DFT results

DFT (LDA) predicts that a (11-20)-oriented hexagonal Hf4AlC2Se surface (#187) (6.6 Å thick layer) has a density of electronic states g(E) within roughly 0.2 eV on either side of the Fermi level of 0.585 states/eV per atom.
DFT-PBEsol predicts that tetragonal Y2ScIn2 intermetallic (#127) has a density of electronic states g(E) within roughly 0.2 eV on either side of the Fermi level of 0.966 states/eV per atom, a Hill shear modulus of 42.97 GPa, a VRH-averaged elastic modulus E of 105.7 GPa, a second-order elastic constant C11 of 115.9 GPa, a second-order elastic constant C12 of 37.02 GPa and a second-order elastic constant C13 of 47.81 GPa.
DFT (LDA) gives the (100) surface of CoAl3 (P42/mnm) (6.2 Å film) a density of electronic states g(E) within roughly 0.2 eV on either side of the Fermi level of 0.693 states/eV per atom.
DFT-r2SCAN predicts that the (100) surface of tetragonal GdNi4As2 (gadolinium nickel arsenide) (#136) (14.4 Å thick layer) has a density of electronic states g(E) within roughly 0.2 eV on either side of the Fermi level of 0.796 states/eV per atom, a spin polarization P close to the Fermi level of -12.13 % and a largest on-site spin moment of 7.129 Bohr magnetons.